Simulation summary

PBEsol+D3(BJ) predicts that monoclinic HgZnCd3SeTe4 (Pm, monoclinic) (remark: doubtful: it includes the strain energy of another functional's geometry) has a mixing energy relative to Cd3Hg2SeTe4 and Cd3Zn2SeTe4 in the R3m structure of -1.279 meV atom⁻¹.
HSE predicts that monoclinic Hg3ZnCd6Se2Te8 (Pm, monoclinic) (remark: doubtful: it includes the strain energy of another functional's geometry) has a mixing energy relative to Cd3Hg2SeTe4 and Cd3Zn2SeTe4 in the R3m structure of 0.244 meV atom⁻¹.